DFT results

With MACE-MPA-0 (machine-learned potential), we obtain for trigonal intermetallic Fe9Al2Zn in P-3m1, #164 a bulk elastic modulus of 159 GPa.

With PBEsol, we obtain for monoclinic Li2Ba2ZrSe4S in Cm, #8 a bulk elastic modulus of 40 GPa.

Calculations on cubic intermetallic NbCo2Cu in Fm-3m, #225 with PBEsol yield a bulk elastic modulus of 233 GPa.

Calculations on VMn2 in I4/mmm with HSE06 yield a bulk elastic modulus of 263 GPa.